Calculated properties

Calculations on NiFeHfSi₂ (space group I4̄m2, No. 119) (under uniaxial strain of -2.4% in the [001] direction, other dimensions fixed) with MS-B86bl yield a computed bandgap energy of 0.00 eV. Calculations on YLaC₄ (space group Cmmm, No. 65) with HSE06 hybrid DFT yield a computed bandgap energy of 0.00 eV. Calculations on Hg2Cd2Se3Te (space group Pm) (-0.75% biaxial strain in the (100) plane) with DFT (PBEsol) yield a strain energy of 0.837 meV atom⁻¹ and a half-trace of the in-plane stress tensor (compression negative) of -0.600 GPa. With BEEF-vdW, we obtain for ZrHfBa₂O₆ (space group Fm3̄m, No. 225) (-3% biaxial strain parallel to (001), zero out-of-plane strain) a computed minimum vertical band gap of 3.509 eV.